Crystal & System & Theory & Remark & Excess energy per surface area (mean of both faces, relative to the crystal) [J/m²] & Energy relative to the bulk monoclinic (P21/c) phase [meV per cation] \\
\hline
freestanding (111)-oriented HfO$_{2}$ thin film 6 cation layers thick, cut from the ferroelectric orthorhombic Pca2_1 phase & polar axis c, bare & r2SCAN+rVV10 & not checked against measurements; includes the effect of the field from its faces' net charge & 1.803 & 466.0 \\
unsupported 2-cation-layer ZrO$_{2}$ (001) slab cleaved from the monoclinic P21/c phase & in-plane lattice relaxed, with areas as cut, bare & one-shot HSE06 on r2SCAN+rVV10 orbitals and geometries & not checked against measurements; the film left that phase as it relaxed, and what it became depends on the search & 0.672 & 562.9 \\